Computed values

| Crystal | Case | Theory | Remark | In 1s XPS binding energy shift (initial-state approximation) referenced to the mean of all In sites in the defect-free film [eV] | Initial-state indium 1s core-electron binding energy minus that of the same atom without the defect [eV] |
|---|---|---|---|---|---|
| amorphous InGaZnO₄ quenched at 270 K/ps | In atom (bonded to 5 O; to 6 O without the defect; 2.39 Å from the defect) at an O vacancy (charge 0; the missing O was bonded to 3 In and 1 Ga; nearest metals In at 1.5 Å, In at 2.1 Å, In at 2.4 Å, Ga at 2.8 Å and In at 3.7 Å) | DFT (r2SCAN) | not checked against measurements; a learned potential made the glass; with the core hole its sign may differ | 0.04 | 0.36 |